Within PBEsol ΔSCF on r2SCAN+rVV10 geometries, a surface Al atom (bonded to 2 O and F, and to Cl of the adsorbate; 1.6 Å below the adsorbate-free surface's top heavy atom) beside reacted BCl3 (split into BCl2 (on O) and Cl (on Al)) on amorphous Al<sub>2</sub>O<sub>3</sub> with a surface fluorine density of 7.2 nm⁻² (adsorbate coverage of 0.90 per nm²) (remark: its lab check passed, but had no case like this; one small patch, and a learned potential made the glass; the surface is metastable, as it has a lower form; other products may be lower) is found to have a ΔE<sub>B</sub>(Al 2p3/2) relative to the substrate line of 0.19 eV.